First-principles data

| crystal | space group | system | method | remark | result |
|---|---|---|---|---|---|
| VMo | P4/nmm | - | r2SCAN | - | volume 14 Å³ per atom |
| ZnRh₂ | Fd-3m, no. 227 | lattice fixed to that of MgRh₂ | LDA | doubtful | magnetic moment 0.0 μB per atom |